Calculated properties

The band of the twist of CH2 bonded to two C (mixed with the rock of CH3 bonded to C; bend of CH bonded to two C and Ru; one mode per cell) at the reacting site before the step O-H* + O-Ru(EtCp)* → (O)2Ru* + EtCpH (earlier: Ru(EtCp)(dmpd) binds at O-H and loses dmpd as Hdmpd; dmpd = 2,4-dimethylpentadienyl) on amorphous SiO2 surface model (OH coverage = 4.1 nm⁻²) (in-plane cell area of 1.5 nm²) was studied in PBEsol (remark: such values missed their lab check in r2SCAN+rVV10; one small patch, and a learned potential made the glass), where its harmonic wavenumber equals 1233 cm-1.